Simulation summary

Calculations on the reactant complex of the gas-phase abstraction Mo(PhEt)2 + H → Mo(cyclo[C(CHCH3)CHCHCHCHCH])(PhEt) + H2 (doublet; PhEt: ethylbenzene) with r²SCAN-D4//ωB97X-D3(BJ) (remark: not checked against measurements) yield an enthalpy relative to the separated reactants at 298 K of -6.8 kJ/mol.
Calculations on the reactant complex of the gas-phase ligand exchange Al(CH3)2Cl + Al(CH3)2Cl → Al(CH3)Cl2 + Al(CH3)3 (singlet) with r²SCAN-D4//ωB97X-D3(BJ) (remark: not checked against measurements) yield an enthalpy relative to the separated reactants at 298 K of -130.4 kJ/mol.
Calculations on the gas-phase complex formed between MoO2F2 and N2H4 prior to the addition step that gives MoO(NH2NH)(OH)F2 (singlet spin state) with PBE0-D3(BJ)//ωB97X-D3(BJ) (remark: not checked against measurements) yield an enthalpy relative to the separated reactants at 298 K of -96.8 kJ/mol.
Calculations on the reactant complex of the gas-phase reaction HfCpCl3 + Si(OH)2(OSiH3)2 → Hf(OSi(OH)(OSiH3)2)Cl3 + CpH (singlet; second reactant: a molecular model of a geminal silanol; surface modeled: silica) with PW6B95-D3(BJ)//ωB97X-D3(BJ) (remark: not checked against measurements) yield an enthalpy relative to the separated reactants at 298 K of -69.5 kJ/mol.
With ωB97M-V//ωB97X-D3(BJ), we obtain for the reactant complex of the gas-phase abstraction Mo(N(CH3)2)4 + H → Mo(CH3NCH2)(N(CH3)2)3 + H2 (doublet) (remark: not checked against measurements) an enthalpy relative to the separated reactants at 298 K of -143.0 kJ/mol.
Calculations on the reactant complex of the gas-phase ligand exchange MoHCp(CO)3 + AlH3 → MoH2(CO)3 + AlH2Cp (singlet) with PW6B95-D3(BJ)//ωB97X-D3(BJ) (remark: not checked against measurements) yield an enthalpy relative to the separated reactants at 298 K of -51.0 kJ/mol.
Calculations on the reactant complex for gas-phase abstraction from WCl6 by SiCl3 to give WCl5 and SiCl4 (2S+1 = 2) with PBE0-D3(BJ)//ωB97X-D3(BJ) (remark: not checked against measurements; strong spin-orbit coupling is left out) yield an enthalpy relative to the separated reactants at 298 K of -13.3 kJ/mol.
With ωB97M-V//ωB97X-D3(BJ), we obtain for an intermediate of the gas-phase silylation Pt(CH3)2(CO)2 + SiH4 → Pt(SiH3)(CH3)(CO)2 + CH4 (singlet, whose only reacting bonds are the old Pt-C and the new Pt-Si) (remark: not checked against measurements) an enthalpy relative to the separated reactants at 298 K of 32.6 kJ/mol.
Calculations on the reactant complex of the gas-phase reaction Hf(N(CH3)2)3Cp + Si(OH)(NH2)3 → Hf(OSi(NH2)3)(N(CH3)2)2Cp + HN(CH3)2 (singlet; second reactant: a molecular model of a silanol on nitride; surface modeled: silicon nitride) with PW6B95-D3(BJ)//ωB97X-D3(BJ) (remark: not checked against measurements) yield an enthalpy relative to the separated reactants at 298 K of -39.5 kJ/mol.
Calculations on the product complex of the gas-phase abstraction TiI4 + CH3 → TiI3 + CH3I (doublet) with r²SCAN-D4//ωB97X-D3(BJ) (remark: not checked against measurements) yield an enthalpy relative to the separated reactants at 298 K of -21.1 kJ/mol.
With r²SCAN-D4//ωB97X-D3(BJ), we obtain for the product complex of the gas-phase reaction Hf(CH3O)(MeCp)2(CH3) + cyclo[NHSiH2NHSiH2] → Hf(cyclo[NSiH2NHSiH2])(MeCp)2(CH3) + CH3OH (singlet; second reactant: a molecular model of a silazane ring of two Si; surface modeled: silicon nitride) (remark: not checked against measurements; a structure keeps a stray imaginary mode) an enthalpy relative to the separated reactants at 298 K of 7.4 kJ/mol.
With PBE0-D3(BJ)//ωB97X-D3(BJ), we obtain for the reactant complex of the gas-phase ligand exchange TiCpCl3 + AlH3 → TiHCpCl2 + AlH2Cl (singlet spin state) (remark: not checked against measurements) an enthalpy relative to the separated reactants at 298 K of -52.4 kJ/mol.
Calculations on an intermediate of the gas-phase oxidative addition Mo(CO)5 + HI → MoHI(CO)5 (singlet, with both the old and the new bonds) with PW6B95-D3(BJ)//ωB97X-D3(BJ) (remark: not checked against measurements) yield an enthalpy relative to the separated reactants at 298 K of -62.9 kJ/mol.
With PW6B95-D3(BJ)//ωB97X-D3(BJ), we obtain for an intermediate of the gas-phase ligand exchange Cu(P(CH3)3)Cp + AlH3 → CuH(P(CH3)3) + AlH2Cp (singlet, with both the old and the new bonds) (remark: not checked against measurements) an enthalpy relative to the separated reactants at 298 K of -105.8 kJ/mol.
With r²SCAN-D4//ωB97X-D3(BJ), we obtain for the reactant complex of the gas-phase protolysis NbCl5 + H2O2 → Nb(OOH)Cl4 + HCl (singlet) (remark: not checked against measurements) an enthalpy relative to the separated reactants at 298 K of -62.8 kJ/mol.
With PW6B95-D3(BJ)//ωB97X-D3(BJ), we obtain for the reactant complex of the gas-phase reaction CoCp(CO) + SiH3NHSiH3 → CoH(N(SiH3)2)Cp(CO) (triplet; second reactant: a molecular model of an imide bridge; surface modeled: silicon nitride) (remark: not checked against measurements) an enthalpy relative to the separated reactants at 298 K of -40.8 kJ/mol.